Computed values

We ran PBE on BaMgTiS4 [I-4] and found that its net magnetic moment is 0.00 μB per atom.